When an O atom (bonded to 2 In and 1 Ga; 3.57 Å from the defect) at an O vacancy (charge 0; the missing O was bonded to 1 In, 1 Ga and 1 Zn; nearest metals In at 1.7 Å, Ga at 1.7 Å, Zn at 2.4 Å, Ga at 3.0 Å and Zn at 3.7 Å) in low-density non-crystalline InGaZnO4 (mass density 4.75 g/cm³) is calculated with HSE06 on r2SCAN geometries (remark: such values missed their lab check; a learned potential made the glass), the ¹⁷O QCC (C_Q) is 6.18 MHz.